Pca2₁ ZrO2 with 6.25% Y on cation sites and 3.12% H on anion sites, stress-free, Zr30Y2O62H2 SQS supercell, one configuration
functional: r²SCAN
remark: not checked against measurements
a lattice parameter: 5.294 Å
b-axis lattice constant: 5.084 Å
c-axis lattice parameter: 5.118 Å

BaZrO3 perovskite (1 Sc replacing Zr, 1 H interstitial, 8-f.u. cell), min-energy config. found, stress = 0, SG Pm, axes apc ≤ bpc ≤ cpc
functional: LDA
remark: not checked against measurements
unit cell parameter a: 4.122 Å
b-axis length: 4.147 Å
c-axis lattice constant: 4.168 Å
V per formula unit: 71.25 Å^3
average M–X–M angle between connected octahedra: 170.6 deg
largest deviation of α, β or γ from 90°: 0.5 deg

zb-ZnO:Y with Y on 12.5% of cation sites and compensating cation vacancies on 6.25%, stress-free, Zn39Y6O48 SQS supercell, one configuration
functional: r²SCAN+rVV10
remark: not checked against measurements
a lattice parameter: 4.554 Å

P-doped wurtzite GaN (2.08% anion substitution), no external stress, supercell composition Ga48PN47
functional: HSE06
remark: not checked against measurements
a lattice parameter: 3.198 Å
c-axis lattice parameter: 5.202 Å

zinc blende GaN with Be on 8.33% of the cation sites and Ti on 8.33% of the cation sites, stress-free, one quasi-random Ga40Be4Ti4N48 cell
functional: LDA
remark: not checked against measurements
a lattice parameter: 4.423 Å

rs-Al0.75Sc0.25N with 2.08 cation% Mg and 2.08 cation% Si, stress-free, Al34Sc12SiMgN48 SQS supercell, one configuration
functional: r²SCAN
remark: not checked against measurements
a lattice parameter: 4.177 Å

zinc blende AlN with Li on 12.5% of the cation sites and P on 12.5% of the cation sites, stress-free, one quasi-random Al36Li6P6N48 cell
functional: r²SCAN+rVV10
remark: not checked against measurements
a lattice parameter: 4.339 Å

La-doped polar orthorhombic HfO2 (Pca2₁) with La on 6.25% of cation sites, compensating vacancies on 1.56% of O sites, and the dopants filling adjacent cation planes normal to b in turn, no external stress, supercell composition Hf30La2O63
functional: LDA
remark: not checked against measurements
a lattice parameter: 5.211 Å
b-axis lattice constant: 5.007 Å
c-axis lattice parameter: 5.038 Å

layered hexagonal GaN co-doped with 8.33 cat% Zn and 8.33 cat% Si, held flat, lattice-matched in plane to wurtzite (0001), biaxially strained by +2%, one SQS supercell (Ga40Zn4Si4N48)
functional: GGA-PBEsol
remark: not checked against measurements
a lattice parameter: 3.231 Å
c-axis lattice parameter: 4.822 Å

rs-AlN with 8.33 cation% Ca and 8.33 cation% Sn, stress-free, Al40Ca4Sn4N48 SQS supercell, one configuration
functional: LDA
remark: not checked against measurements
a lattice parameter: 4.142 Å

layered hexagonal GaN co-doped with 16.7 cat% Ca and 16.7 cat% Sn, held flat, stress-free, Ga32Ca8Sn8N48 SQS supercell, one configuration
functional: r²SCAN+rVV10
remark: not checked against measurements
a lattice parameter: 3.489 Å
c-axis lattice parameter: 4.704 Å

layered hexagonal ZnO co-doped with 16.7 cat% Na and 16.7 cat% Y, held flat, stress-free, Zn32Na8Y8O48 SQS supercell, one configuration
functional: LDA
remark: not checked against measurements
a lattice parameter: 3.507 Å
c-axis lattice parameter: 4.490 Å

wurtzite-structure GaN with 33.3% of its cation sites occupied by Nd, stress-free, Ga32Nd16N48 SQS supercell, one configuration
functional: HSE06
remark: not checked against measurements
a lattice parameter: 3.437 Å
c-axis lattice parameter: 5.442 Å

Sn-doped polar orthorhombic ZrO2 (Pca2₁) with Sn on 6.25% of cation sites, (111) film, biaxial strain ε = +2%, one quasi-random cation arrangement in a Zr30Sn2O64 cell
functional: r²SCAN
remark: not checked against measurements
a lattice parameter: 5.361 Å
b-axis lattice constant: 5.103 Å
c-axis lattice parameter: 5.126 Å

perovskite-phase BaTiO3 with Y occupying 4 of the Ba sites and Al occupying 4 of the Ti sites in 8 formula units, single SQS, zero stress, space group P1, pseudocubic axes with a ≤ b ≤ c
functional: r²SCAN+rVV10
remark: not checked against measurements
unit cell parameter a: 3.837 Å
b-axis length: 3.841 Å
c-axis lattice constant: 3.896 Å
V per formula unit: 57.42 Å^3
largest deviation of α, β or γ from 90°: 0.1 deg

layered hexagonal (held flat) Zn0.67Mg0.33O with Sc on 12.5% of the cation sites and compensating vacancies on 6.25% of the cation sites, stress-free, one quasi-random Zn23Mg16Sc6O48 cell
functional: r²SCAN+rVV10
remark: not checked against measurements
a lattice parameter: 3.486 Å
c-axis lattice parameter: 4.331 Å